Simulation summary

1. SrCu2As2 (space group P4/nmm, no. 129): r2SCAN meta-GGA 4d-projected local density of states at the Fermi level per eV per strontium atom 0.15, 3d-projected local density of states at the Fermi level per eV per copper atom 0.20, 4s-projected local density of states at the Fermi level per eV per arsenic atom 0.027, 4p-projected local density of states at the Fermi level per eV per arsenic atom 0.48
2. Fe3Pd2 (space group P4/mmm): r2SCAN meta-GGA 3d-projected local density of states at the Fermi level per eV per iron atom 0.75, 4d-projected local density of states at the Fermi level per eV per palladium atom 0.17
3. YAgAuZn (space group F-43m, no. 216): r2SCAN meta-GGA 4d-projected local density of states at the Fermi level per eV per yttrium atom 1.22, 4d-projected local density of states at the Fermi level per eV per silver atom 0.061, 5d-projected local density of states at the Fermi level per eV per gold atom 0.083, 3d-projected local density of states at the Fermi level per eV per zinc atom 0.007
4. Ca3Ir7B2 (space group R-3m, no. 166): r2SCAN meta-GGA 3d-projected local density of states at the Fermi level per eV per calcium atom 0.12, 5d-projected local density of states at the Fermi level per eV per iridium atom 0.77, 2p-projected local density of states at the Fermi level per eV per boron atom 0.15